Calculated properties

formula & theory & remark & bond dissociation enthalpy, ΔH_298 [kJ mol⁻¹] & G(products) − G(reactants) at 298 K and 1 bar [kJ mol⁻¹] & G(products) − G(reactants) at 500 K and 1 bar [kJ mol⁻¹] & G(products) − G(reactants) at 700 K and 1 bar [kJ mol⁻¹] \\
\hline
gas-phase reaction SeCl(OMe) → SeCl + OMe & ωB97M-V//PBE0-D3(BJ) & not checked against measurements & 221.7 & 178 & 148 & 118 \\